Calculated properties

CdZn4Se3Te2 in C2, monoclinic / WC / calculated band gap 0.7 eV
ScAlN2 in P4/nmm, tetragonal / HSE / calculated band gap 1.3 eV
LaY3Bi2AsTe in C2/m, monoclinic / HSEsol / calculated band gap 0.0 eV
Sr3PSb in Pmmn, orthorhombic / r2SCAN+D3(BJ) / calculated band gap 1.2 eV
VCo2Ga in Fm-3m / r²SCAN / calculated band gap 0.0 eV
InAu2Sb in R-3m, (11-20) surface, 10.4 Å film / PBEsol+D3(BJ) / calculated band gap 0.0 eV
La2AgCu (010) surface in Pmn21, orthorhombic, 22.4 Å thick film / HSE / calculated band gap 0.0 eV
YScIr (10-10) surface in P-62m, hexagonal, 12.2 Å thick film / vdW-DF-C09 / calculated band gap 0.0 eV